When monoclinic Zn4V2O9 in P21 is calculated with r²SCAN, the powder d_eff is 1.07 pm/V, the largest nonlinear optical coefficient d with fundamental and second harmonic polarised in the same direction is 1.54 pm/V and the nonlinear optical Miller delta δ_M is 0.031 pm/V. We ran r²SCAN+U on perovskite gadolinium manganite (at 600 K) and found that its lattice thermal conductivity κ_L of an individual 100 nm crystallite along the a axis is 2.2 W m-1 K-1, its b-axis κ_ph within one 100 nm crystallite is 3.1 W m-1 K-1 and its intragranular κ_lat along the c axis (grain size 100 nm) is 2.4 W m-1 K-1.